First-principles data

Q: What does PBEsol give for Bi substituting for Se (next to 1 Sn and 2 Ta) in a sheet of TaSnSSe3 (4.17% Bi) (remark: doubtful)?
A: The workfunction is 5.20 eV.

Q: What does HSE06 give for the (11-20) surface of Sc4C2SbTe (P-6m2) (8.6 Å film)?
A: The workfunction is 3.88 eV.

Q: What does HSE06 give for the (100) surface of Mo2BC (Cmcm) (7.7 Å film)?
A: The workfunction is 4.27 eV.

Task: estimate the PBEsol result for the (110) face of RuV8 (I4/mmm) (6.3-Å-thick slab).
Answer: workfunction 4.89 eV

Q: What does r²SCAN+SOC give for the (110) face of Ru3Ti5 (P4/mmm) (8.6-Å-thick slab)?
A: The workfunction is 4.35 eV.

Q: What does PBEsol give for a film with its surfaces parallel to the (100) planes of HfGe2 (thickness ~8 Å, Sn replacing the outermost Ge atoms)?
A: The workfunction is 4.46 eV.

Q: What does HSE06 give for the (100) face of RuMg3 (I4/mmm) (4.1-Å-thick slab)?
A: The workfunction is 3.20 eV.

Task: estimate the optB86b-vdW result for the (010) face of MoVAs4 (Cm) (9.8-Å-thick slab).
Answer: workfunction 4.75 eV

Task: estimate the vdW-DF3-opt1 result for a film with its surfaces parallel to the (100) planes of ScSrP (≈10-Å-thick layer, indices in the ordered crystal's lattice basis).
Answer: workfunction 3.32 eV

Q: What does r2SCAN give for the (11-20) surface of Mn2Fe4Co (R3m) (6.1 Å film)?
A: The workfunction is 3.82 eV.

Task: estimate the HISS result for the (101) face of ZnRh5Mo4 (P4/mmm) (8.1-Å-thick slab).
Answer: workfunction 4.22 eV

Task: estimate the MGGAC result for the (010) surface of W2GeSi3 (Immm) (11.9 Å film).
Answer: workfunction 4.71 eV

Task: estimate the r2SCAN result for the (110) surface of Y2NiN2 (I4/mmm) (9.7 Å film).
Answer: workfunction 2.81 eV

Task: estimate the PBEsol result for the (100) face of PtZr2Ge2 (C2/m) (8.9-Å-thick slab).
Answer: workfunction 4.17 eV

Q: What does r2SCAN give for a (001) film of Ba2PdGa2 (about 11 Å thick (on the ordered crystal's own axes), with Cd for the outermost Ga)?
A: The workfunction is 2.64 eV.

Q: What does PBEsol give for the (110) face of GaPtZrLi (F-43m) (11.1-Å-thick slab)?
A: The workfunction is 3.35 eV.